First-principles data

We ran ωB97M-V//r2SCAN+rVV10 on CF2 on Si(100)-(2×1) bearing a NH2–H pair on every dimer in the same-side (non-alternating) arrangement along the row (coverage 0.85 per nm², reacted: CHF2 (with H from the surface, on N)) (remark: not checked against measurements; other products may be lower) and found that its reactive chemisorption energy, gas-phase reference (negative = exothermic) is -2.73 eV.
We ran r2SCAN+rVV10 on OH adsorbed on amorphous Al2O3 with 7.2 OH per nm² (coverage 0.90 per nm², reacted: OH2 (with H from the surface, on Al)) (remark: not checked against measurements; one small patch, and a learned potential made the glass; the surface is metastable, as it has a lower form; other products may be lower) and found that its reactive chemisorption energy, gas-phase reference (negative = exothermic) is -1.53 eV.
We ran rev-vdW-DF2//r2SCAN+rVV10 on HCl adsorbate on an unpassivated Si0.5Ge0.5(100) substrate, p(2×2) buckled-dimer reconstruction (coverage 0.82 per nm², reacted: split into Cl (on Si) and H (on Ge), 1 Cl-H bond opened) (remark: the same calculation in r2SCAN+rVV10 missed its lab check; one random arrangement of the alloy; other products may be lower) and found that its reactive chemisorption energy, gas-phase reference (negative = exothermic) is -2.09 eV.
When OH adsorbed on TiN(111) whose next N layer is made up entirely of O, with one H per three O, attached to O (coverage 1.08 per nm², reacted: split into O (on Ti) and OH2 (with OH from the surface, unbound), 1 O-H bond opened) is calculated with RPBE (remark: not checked against measurements; an idealized termination; other products may be lower), the reactive chemisorption energy, gas-phase reference (negative = exothermic) is -3.50 eV.
When butanal adsorbed on dried amorphous SiO2, with strained, exposed Si and 1.4 free OH per nm² (coverage 0.69 per nm², reacted: its O on 1 Si, 1 of its C on 1 O, inserted into a surface bond, and in the surface 1 Si-O bond opened) is calculated with HSE06-D3//r2SCAN+rVV10 (remark: the same calculation in r2SCAN+rVV10 missed its lab check; one small patch, and a learned potential made the glass; the surface is metastable, as it has a lower form; other products may be lower), the reactive chemisorption energy, gas-phase reference (negative = exothermic) is -2.52 eV.
When trimethylindium on clean Ni(111) (coverage 1.20 per nm², reacted: split into InCH3 (on Ni) and 2 × CH3 (on Ni), 2 In-C bonds opened) is calculated with rev-vdW-DF2 (remark: the same calculation in r2SCAN+rVV10 missed its lab check; other products may be lower), the reactive chemisorption energy, gas-phase reference (negative = exothermic) is -2.98 eV.
We ran rev-vdW-DF2//r2SCAN+rVV10 on H2S adsorbed on fluorinated bixbyite Y2O3(111), with 9.3 F per nm² (coverage 0.52 per nm², reacted: split into SH (on Y) and H (on O), 1 S-H bond opened) (remark: not checked against measurements; one of several forms of this termination; other products may be lower) and found that its reactive chemisorption energy, gas-phase reference (negative = exothermic) is -0.67 eV.
We ran rev-vdW-DF2 on Si2Cl6 adsorbed on the clean NiSi(010) surface, indexed in the Pnma setting with b shortest (coverage 0.89 per nm², reacted: split into Si2Cl4 (on Ni and Si) and 2 × Cl (on Si), 2 Si-Cl bonds opened) (remark: not checked against measurements; the thin slab distorts; the surface is metastable, as it has a lower form; other products may be lower) and found that its reactive chemisorption energy, gas-phase reference (negative = exothermic) is -2.66 eV.
We ran RPBE on PH3 on the bare ruthenium (0001) surface (coverage 0.99 per nm², reacted: split into P (on Ru) and 3 × H (on Ru), 3 P-H bonds opened) (remark: the same calculation in r2SCAN+rVV10 missed its lab check; other products may be lower) and found that its reactive chemisorption energy, gas-phase reference (negative = exothermic) is -3.17 eV.
We ran ωB97M-V//r2SCAN+rVV10 on CO on GaN(0001), top Ga atoms three-quarters OH-terminated and one-quarter H2O-terminated (coverage 0.95 per nm², reacted: CHO2 (with OH from the surface, on Ga)) (remark: not checked against measurements; the slab has an unscreened polarization field; the surface is metastable, as it has a lower form; other products may be lower) and found that its reactive chemisorption energy, gas-phase reference (negative = exothermic) is -0.64 eV.
We ran r2SCAN+rVV10 on SiH2Cl2 over hydroxylated h-La2O3(0001) (hexagonal, 10.0 OH per nm²) (coverage 0.83 per nm², reacted: split into SiH2 (on O) and 2 × Cl (on La), 2 Si-Cl bonds opened) (remark: not checked against measurements; one of several forms of this termination; the surface is metastable, as it has a lower form; other products may be lower) and found that its reactive chemisorption energy, gas-phase reference (negative = exothermic) is -3.37 eV.
We ran ωB97M-V//r2SCAN+rVV10 on HBr adsorbed on hydroxylated wurtzite ZnO(10-10), with 3.0 terminal OH, 3.0 bridging OH and 3.0 H2O per nm² (coverage 0.75 per nm², reacted: split into Br (unbound) and H (on O), 1 Br-H bond opened) (remark: not checked against measurements) and found that its reactive chemisorption energy, gas-phase reference (negative = exothermic) is -1.36 eV.
When AlMe2Cl adsorbed on β-Si3N4(0001) with 6.0 Cl and 6.0 NH per nm² (coverage 0.67 per nm², reacted: split into AlCH3Cl2 (with Cl from the surface, unbound) and CH3 (on Si), 1 Al-C bond opened) is calculated with rev-vdW-DF2//r2SCAN+rVV10 (remark: not checked against measurements; counts from the monomer, though the vapour can be largely dimers; other products may be lower), the reactive chemisorption energy, gas-phase reference (negative = exothermic) is -1.08 eV.
When HCOOH adsorbed on W(110), with half a layer of O in threefold hollows (2×1) (coverage 0.88 per nm², reacted: split into CH2O (on W) and O (on W), 1 C-O bond opened) is calculated with rev-vdW-DF2 (remark: not checked against measurements; other products may be lower), the reactive chemisorption energy, gas-phase reference (negative = exothermic) is -1.95 eV.
When AlMe3 adsorbed on bare rutile SnO2(110) (coverage 0.78 per nm², reacted: split into AlCH3 (on O) and C2H6 (unbound), 2 Al-C bonds opened and 1 C-C bond formed) is calculated with RPBE-D3//r2SCAN+rVV10 (remark: not checked against measurements; electrons probably enter the slab's conduction band, so it's sensitive to the cell and method; depends on the slab's thickness; counts from the monomer, though the vapour can be largely dimers; other products may be lower), the reactive chemisorption energy, gas-phase reference (negative = exothermic) is -3.96 eV.
When OH on the bare tantalum (110) surface (coverage 0.81 per nm², reacted: split into O (on Ta) and H (on Ta), 1 O-H bond opened) is calculated with r2SCAN+rVV10 (remark: this method missed its lab check; other products may be lower), the reactive chemisorption energy, gas-phase reference (negative = exothermic) is -6.95 eV.
When hydroxylated monoclinic HfO2(-111) (2.3 terminal OH and 2.3 bridging OH per nm²) with adsorbed CF (coverage 0.76 per nm², reacted: split into CO (with O from the surface, on Hf) and F (on Hf), 1 C-F bond opened) is calculated with r2SCAN+rVV10 (remark: not checked against measurements; other products may be lower), the reactive chemisorption energy, gas-phase reference (negative = exothermic) is -3.94 eV.
We ran vdW-DF2 on hexafluoroacetylacetone (enol) adsorbed on bare θ-TaN(0001), ending in Ta (coverage 1.12 per nm², reacted: split into C5HO2F6 (on Ta) and H (on Ta), 1 O-H bond opened) (remark: the same calculation in r2SCAN+rVV10 missed its lab check; the surface is metastable, as it has a lower form; other products may be lower) and found that its reactive chemisorption energy, gas-phase reference (negative = exothermic) is -5.42 eV.
When SiMeCl3 adsorbed on bare Ge(100), with buckled dimers (p(2×2)) (coverage 0.78 per nm², reacted: split into SiCH3Cl2 (on Ge) and Cl (on Ge), 1 Si-Cl bond opened) is calculated with HSE06-D3//r2SCAN+rVV10 (remark: the same calculation in r2SCAN+rVV10 missed its lab check; other products may be lower), the reactive chemisorption energy, gas-phase reference (negative = exothermic) is -1.91 eV.
We ran r2SCAN+rVV10 on SiH4 on the bare rhodium (111) surface (coverage 1.01 per nm², reacted: split into SiH (on Rh) and 3 × H (on Rh), 3 Si-H bonds opened) (remark: this method missed its lab check) and found that its reactive chemisorption energy, gas-phase reference (negative = exothermic) is -3.90 eV.
When O2/CoSi2(111), clean surface, Si-Co-Si trilayer termination (coverage 0.91 per nm², reacted: split into 2 × O (on Si), 1 O-O bond opened) is calculated with RPBE (remark: not checked against measurements; other products may be lower), the reactive chemisorption energy, gas-phase reference (negative = exothermic) is -4.79 eV.
When acetic acid adsorbed on bare monoclinic ZrO2(-111) (coverage 0.75 per nm², reacted: split into C2H3O2 (on Zr) and H (on O), 1 O-H bond opened) is calculated with HSE06-D3//r2SCAN+rVV10 (remark: other products may be lower), the reactive chemisorption energy, gas-phase reference (negative = exothermic) is -2.75 eV.
When SiH3Cl adsorbed on bare anatase TiO2(101) (coverage 0.86 per nm², reacted: split into SiH3 (on O) and Cl (on Ti), 1 Si-Cl bond opened) is calculated with r2SCAN+rVV10 (remark: not checked against measurements; other products may be lower), the reactive chemisorption energy, gas-phase reference (negative = exothermic) is -1.23 eV.
When GeH4 adsorbed on a bare RuAl(110) slab (coverage 1.00 per nm², reacted: split into GeH2 (on Ru) and 2 × H (on Ru), 2 Ge-H bonds opened) is calculated with RPBE (remark: the same calculation in r2SCAN+rVV10 missed its lab check), the reactive chemisorption energy, gas-phase reference (negative = exothermic) is -2.29 eV.